Simulation summary

Within r²SCAN+rVV10, Rb2CeP2S7 (C2, monoclinic) is found to have a me* of 22.00 m₀.
K2HI2O6Cl (Pca2_1, orthorhombic) was studied in DFT (r2SCAN), where its me* equals 1.00 m₀.